Zr2SiGeO8 (space group I-4m2)
functional: SCAN+rVV10
formation energy from the elements: -3.2 eV/atom

hexagonal Zr6VGa2(10-10) (space group No. 189), thickness t = 6.5 Å
functional: optB88-vdW
N(E) within ~0.2 eV of EF: 1.526 states/eV per atom

monoclinic IrPd3Ni4Si8 (space group No. 8), neutral missing Pd atom (VPd) (next to 2 Ni, 2 Pd and 6 Si), 32-atom supercell, elemental reference states
functional: optPBE-vdW
remark: doubtful: it includes the strain energy of another functional's geometry
ΔEf: 1.5 eV

La2YO3 (space group P-3m1), neutral La vacancy, 24-atom cell, from the pure elements
functional: BEEF-vdW
remark: doubtful: it includes the strain energy of another functional's geometry
ΔEf: 1.1 eV

monoclinic Sc6InS4 (space group No. 11), neutral interstitial Sc (Sc_{i}), calculated in a cell of 44 atoms
functional: DFT-LDA
N(E) within ~0.4 eV of EF: 0.630 states/eV per atom

monoclinic HfTiSSe2Te (space group No. 6)
functional: r²SCAN+D3(BJ)
average distance between Ti and its 6 nearest neighbours: 2.621 Å

hexagonal La3AuAl3Si2(10-10) (space group No. 189), thickness t = 18.7 Å
functional: mBEEF
work function: 2.5 eV

In2Te5 (space group C2/m)
functional: rVV10
effective mass of electrons: 0.26 m_0

monoclinic HfZr7O4 (space group No. 8)
functional: MACE-MPA-0 (machine-learned potential)
formation energy from the elements: -1.9 eV/atom

orthorhombic Cu2CdSiS2Te2 (space group No. 42), Bi-on-Te substitution (BiTe), site fraction 1/8
functional: HSE06 hybrid DFT
substitution energy E_sub: 1.7 eV

hexagonal Sc3RhNi2Sn3 (space group No. 189)
functional: HSE06 hybrid DFT
N(E) within ~0.2 eV of EF: 0.292 states/eV per atom

trigonal Co2In3 (space group No. 164), neutral interstitial In (In_{i}), calculated in a cell of 30 atoms
functional: PBEsol+DMFT
largest local d moment surviving at long times in the paramagnet: 0.389 μ_B
highest instantaneous on-site magnetic moment of the d electrons: 1.433 μ_B

monoclinic InGaAl4Sb6 (space group No. 6), neutral antisite In on the Sb sublattice (InSb) (site 6 of 6), 48-atom supercell, elemental reference states
functional: DFT-LDA
remark: doubtful: it includes the strain energy of another functional's geometry
ΔEf: 1.4 eV

W2TiVO8 (space group Pmm2)
functional: HSEsol
maximum local spin moment: 1.992 μ_B

hexagonal Y2PdAs2(10-10) (space group No. 186), thickness t = 14.7 Å
functional: r2SCAN meta-GGA
average distance from each atom to its closest neighbor: 2.714 Å
film thickness measured between the outermost atomic centers: 13.22 Å
shortest interatomic distance: 2.347 Å

tetragonal Ba2IrO4 (space group No. 139), Ca-on-Ba substitution (CaBa), site fraction 1/10
functional: BEEF-vdW
remark: doubtful: it includes the strain energy of another functional's geometry
substitution energy E_sub: 0.3 eV